Benchmark for EuNi9Ge4 (I4/mcm)

Lattice constant c: calculated: PBE+U 11.81 Å | expt.: 11.793 Å (CeNi8.5Si4.5 type)
Lattice constant a: calculated: PBE+U 7.972 Å | expt.: 7.957 Å (CeNi8.5Si4.5 type)